Calculated properties

Crystal & Case & Functional & Remark & Change in vacuum level on surface modification, aligned to the potential in the slab interior [eV] \\
\hline
restructured clean m-HfO$_2$(001) after substituting 2 F for each of 0.9 O atoms per nm² & 1.05 nm² slab cell & r2SCAN+rVV10 & a rebuilt layer, which a real surface needn't reach & -0.08 \\
F/diamond(100), coverage 19.8 F nm⁻², adsorbed on the clean 2×1 reconstruction with symmetric dimers & 1.01 nm² slab cell & rev-vdW-DF2//r2SCAN+rVV10 & a rebuilt layer, which a real surface needn't reach; r2SCAN+rVV10 missed its lab check on level shifts; r2SCAN+rVV10's magnetism here may be an artefact; this coverage is unstable against its neighbours, or a lower structure was missed & 1.35 \\